La3SnO2 (I4/mmm), P substituting for O, 1 in 10 / SG4 / electronic DOS in a window of about ±0.4 eV centered on the Fermi energy: 0.411 states/eV per atom